First-principles data

Crystal & Symmetry & Method & Formation energy [eV per atom] \\
\hline
Hf2Ge & I4/mcm & DFT-PBEsol & -0.72 \\